Calculated properties

[DFT-r2SCAN] NbVW [Imma]: mean Bader atomic volume of niobium = 15.8 Å^3, mean Bader atomic volume of vanadium = 12.1 Å^3, mean Bader atomic volume of tungsten = 20.9 Å^3